DFT results

With DFT (r2SCAN), we obtain for KSb4O6I (space group No. 191) an atomic volume of 23.1 Å³ per atom.
Calculations on La5ScAg6 (space group No. 71) with DFT (r2SCAN) yield a ⟨q_Bader⟩(La) of 1.28 e, a ⟨q_Bader⟩(Sc) of 1.53 e and a ⟨q_Bader⟩(Ag) of -1.32 e.